Simulation summary

β-Ga2O3 (space group C2/m), Au on Ga's site, octahedral Ga site, neutral, 1e20 defects/cm³
functional: PBEsol (partly with r2SCAN force constants) + T-matrix and Boltzmann transport
remark: the same calculation in r2SCAN missed its lab check
mean phonon-defect scattering rate τ⁻¹ at a frequency of 1.5 THz: 4.4 ns⁻¹
mean phonon-defect scattering rate τ⁻¹ at a frequency of 2 THz: 22 ns⁻¹
mean phonon-defect scattering rate τ⁻¹ at a frequency of 3 THz: 100 ns⁻¹
mean phonon-defect scattering rate τ⁻¹ at a frequency of 4 THz: 74 ns⁻¹
mean phonon-defect scattering rate τ⁻¹ at a frequency of 6 THz: 75 ns⁻¹

zinc-blende GaAs (space group F-43m), interstitial Zn, charge +1, 1 unpaired electron, no free-carrier scattering, 1e20 defects/cm³
functional: HSE06 (partly with r2SCAN force constants) + T-matrix and Boltzmann transport
remark: the same calculation in r2SCAN missed its lab check on dopants that give free carriers; the defect's scattering is probably a little low; leaves out scattering by the defect's spin or reorientation; from a small supercell, whose images affect the defect strongly
mean phonon-defect scattering rate τ⁻¹ at a frequency of 0.5 THz: 0.026 ns⁻¹
mean phonon-defect scattering rate τ⁻¹ at a frequency of 1 THz: 0.66 ns⁻¹
mean phonon-defect scattering rate τ⁻¹ at a frequency of 1.5 THz: 12 ns⁻¹
mean phonon-defect scattering rate τ⁻¹ at a frequency of 2 THz: 71 ns⁻¹
mean phonon-defect scattering rate τ⁻¹ at a frequency of 3 THz: 37 ns⁻¹
mean phonon-defect scattering rate τ⁻¹ at a frequency of 4 THz: 60 ns⁻¹

wurtzite ZnO (space group P63mc), N on O's site, charge +1, 2 unpaired electrons, no free-carrier scattering, 1e20 defects/cm³
functional: PBEsol (partly with r2SCAN force constants) + T-matrix and Boltzmann transport
remark: the same calculation in r2SCAN missed its lab check on dopants that give free carriers; the defect's scattering is probably a little low; leaves out scattering by the defect's spin or reorientation; from a small supercell, whose images affect the defect strongly; sensitive to a small gap between the defect's levels
mean phonon-defect scattering rate τ⁻¹ at a frequency of 1.5 THz: 6.2 ns⁻¹
mean phonon-defect scattering rate τ⁻¹ at a frequency of 2 THz: 23 ns⁻¹
mean phonon-defect scattering rate τ⁻¹ at a frequency of 3 THz: 44 ns⁻¹
mean phonon-defect scattering rate τ⁻¹ at a frequency of 4 THz: 40 ns⁻¹

alpha-GaN, interstitial Fe atom, 1 × 10^20 defects per cm^3, each with charge +1 and 3 unpaired electrons, no phonon scattering by free carriers
functional: PBEsol (partly with r2SCAN force constants) + T-matrix and Boltzmann transport
remark: the same calculation in r2SCAN missed its lab check on dopants that give free carriers; the defect's scattering is probably a little low; leaves out scattering by the defect's spin or reorientation
mean phonon-defect scattering rate τ⁻¹ at a frequency of 1 THz: 0.27 ns⁻¹
mean phonon-defect scattering rate τ⁻¹ at a frequency of 1.5 THz: 1.7 ns⁻¹
mean phonon-defect scattering rate τ⁻¹ at a frequency of 2 THz: 7.3 ns⁻¹
mean phonon-defect scattering rate τ⁻¹ at a frequency of 3 THz: 150 ns⁻¹
mean phonon-defect scattering rate τ⁻¹ at a frequency of 4 THz: 110 ns⁻¹
mean phonon-defect scattering rate τ⁻¹ at a frequency of 6 THz: 93 ns⁻¹

GaInO4Zn (space group #160), substitutional vanadium impurity at the Zn site, ordered approximant, net defect charge +3 e, 1×10²⁶ defects/m³, e-ph scattering omitted
functional: HSE06 (partly with r2SCAN force constants) + T-matrix and Boltzmann transport
remark: the same calculation in r2SCAN missed its lab check on dopants that give free carriers; the defect's scattering is probably a little low; the real, disordered material conducts heat much less well
mean phonon-defect scattering rate τ⁻¹ at a frequency of 0.5 THz: 0.070 ns⁻¹
mean phonon-defect scattering rate τ⁻¹ at a frequency of 1 THz: 1.6 ns⁻¹

monoclinic O2Zr (space group #14), substitutional C impurity at the O site, three-coordinate oxygen site, charge state -2, defect density 1 × 10^20 cm^-3, without electron-phonon scattering
functional: PBEsol (partly with r2SCAN force constants) + T-matrix and Boltzmann transport
remark: the same calculation in r2SCAN missed its lab check on dopants that give free carriers; the defect's scattering is probably a little low; the host's anharmonic force constants fit less well than usual
mean phonon-defect scattering rate τ⁻¹ at a frequency of 1.5 THz: 2.8 ns⁻¹
mean phonon-defect scattering rate τ⁻¹ at a frequency of 2 THz: 11 ns⁻¹
mean phonon-defect scattering rate τ⁻¹ at a frequency of 3 THz: 83 ns⁻¹
mean phonon-defect scattering rate τ⁻¹ at a frequency of 4 THz: 85 ns⁻¹
mean phonon-defect scattering rate τ⁻¹ at a frequency of 6 THz: 66 ns⁻¹
mean phonon-defect scattering rate τ⁻¹ at a frequency of 8 THz: 83 ns⁻¹

zinc-blende GeSi, interstitial Cr atom, ordered approximant, q = +1 defect with 5 unpaired e⁻, 1E20 defects/cc, free-carrier scattering not included
functional: r2SCAN + T-matrix and Boltzmann transport
remark: this method missed its lab check on dopants that give free carriers; leaves out scattering by the defect's spin or reorientation; the real, disordered material conducts heat much less well
mean phonon-defect scattering rate τ⁻¹ at a frequency of 0.5 THz: 0.0080 ns⁻¹
mean phonon-defect scattering rate τ⁻¹ at a frequency of 1 THz: 0.17 ns⁻¹
mean phonon-defect scattering rate τ⁻¹ at a frequency of 1.5 THz: 1.5 ns⁻¹
mean phonon-defect scattering rate τ⁻¹ at a frequency of 2 THz: 13 ns⁻¹
mean phonon-defect scattering rate τ⁻¹ at a frequency of 3 THz: 53 ns⁻¹
mean phonon-defect scattering rate τ⁻¹ at a frequency of 4 THz: 42 ns⁻¹

zinc-blende AlAs (space group F-43m), interstitial P, charge -1, no free-carrier scattering, 1e20 defects/cm³
functional: r2SCAN + T-matrix and Boltzmann transport
remark: this method missed its lab check on dopants that give free carriers; the defect's scattering is probably a little low
mean phonon-defect scattering rate τ⁻¹ at a frequency of 0.5 THz: 0.063 ns⁻¹
mean phonon-defect scattering rate τ⁻¹ at a frequency of 1 THz: 1.4 ns⁻¹
mean phonon-defect scattering rate τ⁻¹ at a frequency of 1.5 THz: 12 ns⁻¹
mean phonon-defect scattering rate τ⁻¹ at a frequency of 2 THz: 89 ns⁻¹
mean phonon-defect scattering rate τ⁻¹ at a frequency of 3 THz: 88 ns⁻¹
mean phonon-defect scattering rate τ⁻¹ at a frequency of 4 THz: 69 ns⁻¹

4H-CSi, substitutional W impurity at the C site, 4H crystal, +2 charged defects at 1E20 cm^-3, W relaxes away from the C h-site, interstitial-like with an adjacent vacancy, no scattering by free electrons or holes
functional: PBEsol (partly with r2SCAN force constants) + T-matrix and Boltzmann transport
remark: the same calculation in r2SCAN missed its lab check on dopants that give free carriers; the defect's scattering is probably a little low; from a small supercell, whose images affect the defect strongly
mean phonon-defect scattering rate τ⁻¹ at a frequency of 2 THz: 30 ns⁻¹
mean phonon-defect scattering rate τ⁻¹ at a frequency of 3 THz: 53 ns⁻¹
mean phonon-defect scattering rate τ⁻¹ at a frequency of 4 THz: 290 ns⁻¹
mean phonon-defect scattering rate τ⁻¹ at a frequency of 6 THz: 250 ns⁻¹
mean phonon-defect scattering rate τ⁻¹ at a frequency of 8 THz: 220 ns⁻¹
mean phonon-defect scattering rate τ⁻¹ at a frequency of 12 THz: 210 ns⁻¹

cubic In2O3, substitutional Zn impurity at the In site, In(C2) site, +3 charge state, 2 unpaired electrons, without free-carrier scattering, defect density 1×10^20 cm^-3
functional: r2SCAN + T-matrix and Boltzmann transport
remark: this method missed its lab check on dopants that give free carriers; the defect's scattering is probably a little low; leaves out scattering by the defect's spin or reorientation; rough, as an atom is too loosely held to be harmonic; sensitive to a small gap between the defect's levels
mean phonon-defect scattering rate τ⁻¹ at a frequency of 0.5 THz: 7.9 ns⁻¹
mean phonon-defect scattering rate τ⁻¹ at a frequency of 1 THz: 240 ns⁻¹
mean phonon-defect scattering rate τ⁻¹ at a frequency of 1.5 THz: 43 ns⁻¹
mean phonon-defect scattering rate τ⁻¹ at a frequency of 2 THz: 32 ns⁻¹
mean phonon-defect scattering rate τ⁻¹ at a frequency of 3 THz: 99 ns⁻¹
mean phonon-defect scattering rate τ⁻¹ at a frequency of 4 THz: 120 ns⁻¹

diamond cubic Si (space group #227), substitutional Ni, charge state -1, 1 unpaired electron, free-carrier scattering neglected, defect concentration 1 × 10²⁰ cm⁻³
functional: HSE06 (partly with r2SCAN force constants) + T-matrix and Boltzmann transport
remark: the same calculation in r2SCAN missed its lab check on dopants that give free carriers; leaves out scattering by the defect's spin or reorientation; rough, as its electronic state depends on the k-points
mean phonon-defect scattering rate τ⁻¹ at a frequency of 1 THz: 38 ns⁻¹
mean phonon-defect scattering rate τ⁻¹ at a frequency of 1.5 THz: 430 ns⁻¹
mean phonon-defect scattering rate τ⁻¹ at a frequency of 2 THz: 110 ns⁻¹
mean phonon-defect scattering rate τ⁻¹ at a frequency of 3 THz: 270 ns⁻¹
mean phonon-defect scattering rate τ⁻¹ at a frequency of 4 THz: 170 ns⁻¹
mean phonon-defect scattering rate τ⁻¹ at a frequency of 6 THz: 130 ns⁻¹

rutile SnO2 (space group P42/mnm), P on O's site, charge +3, P relaxed off the site, like an interstitial beside a vacancy, no free-carrier scattering, 1e20 defects/cm³
functional: HSE06 (partly with r2SCAN force constants) + T-matrix and Boltzmann transport
remark: the same calculation in r2SCAN missed its lab check on dopants that give free carriers; the defect's scattering is probably a little low
mean phonon-defect scattering rate τ⁻¹ at a frequency of 1.5 THz: 22 ns⁻¹
mean phonon-defect scattering rate τ⁻¹ at a frequency of 2 THz: 150 ns⁻¹
mean phonon-defect scattering rate τ⁻¹ at a frequency of 3 THz: 200 ns⁻¹
mean phonon-defect scattering rate τ⁻¹ at a frequency of 4 THz: 170 ns⁻¹
mean phonon-defect scattering rate τ⁻¹ at a frequency of 6 THz: 190 ns⁻¹
mean phonon-defect scattering rate τ⁻¹ at a frequency of 8 THz: 170 ns⁻¹

zinc-blende InAs (space group F-43m), interstitial Al, charge +3, no free-carrier scattering, 1e20 defects/cm³
functional: r2SCAN + T-matrix and Boltzmann transport
remark: this method missed its lab check on dopants that give free carriers; the defect's scattering is probably a little low; the host's gap nearly or wholly closes in this functional
mean phonon-defect scattering rate τ⁻¹ at a frequency of 0.5 THz: 0.039 ns⁻¹
mean phonon-defect scattering rate τ⁻¹ at a frequency of 1 THz: 3.8 ns⁻¹
mean phonon-defect scattering rate τ⁻¹ at a frequency of 1.5 THz: 78 ns⁻¹
mean phonon-defect scattering rate τ⁻¹ at a frequency of 2 THz: 62 ns⁻¹

sphalerite TeZn, V_Te, defect charge +2, concentration 1e20 cm⁻³, carrier-phonon scattering not included
functional: PBEsol (partly with r2SCAN force constants) + T-matrix and Boltzmann transport
remark: the same calculation in r2SCAN missed its lab check on dopants that give free carriers; the defect's scattering is probably a little low; a lower structure may have been missed; this charge state may not be the stable one
mean phonon-defect scattering rate τ⁻¹ at a frequency of 0.5 THz: 1.3 ns⁻¹
mean phonon-defect scattering rate τ⁻¹ at a frequency of 1 THz: 40 ns⁻¹
mean phonon-defect scattering rate τ⁻¹ at a frequency of 1.5 THz: 95 ns⁻¹
mean phonon-defect scattering rate τ⁻¹ at a frequency of 2 THz: 100 ns⁻¹